We ran PBEsol on HSE06 geometries on N on O's site next to N on O's site in InGaZnO4 (space group P2/m) (Ga and Zn ordered in rows, charge +3, spin 1/2, on the O site with 2 Ga and 2 Zn at a mean 1.99 Å and the O site with 1 Ga and 3 In at a mean 2.15 Å, about Cs symmetry, nucleus: In with 5 O at 2.09 to 2.19 Å, 2.96 Å from the atom with the most spin, mean of 2 alike) (remark: the isotropic part lacks core polarization) and found that its isotropic ¹¹⁵In hyperfine coupling a is 37.4 MHz and its axial ¹¹⁵In hyperfine coupling b (A∥ = a + 2b) is 3.05 MHz.
When an O vacancy in bixbyite diindium trioxide (space group Ia3̄) (charge +1, spin 1/2, about C1 symmetry, nucleus: In with 5 O at 2.10 to 2.18 Å, 4.12 Å from the atom with the most spin) is calculated with HSE06 hybrid DFT (remark: probably depends on the cell's size; the isotropic part lacks core polarization), the isotropic ¹¹⁵In hyperfine coupling a is 429 MHz and the axial ¹¹⁵In hyperfine coupling b (A∥ = a + 2b) is 9.06 MHz.
When a P vacancy in zinc-blende indium monophosphide (charge 0, spin 1/2, about D2d symmetry, nucleus: In with 4 P at 2.56 to 2.57 Å, 4.33 Å from the atom with the most spin, mean of 8 alike) is calculated with PBEsol on HSE06 geometries (remark: this charge is never the stable one; a mean over unlike nuclei or directions; the isotropic part lacks core polarization), the isotropic ¹¹⁵In hyperfine coupling a is 70.6 MHz and the axial ¹¹⁵In hyperfine coupling b (A∥ = a + 2b) is 3.79 MHz.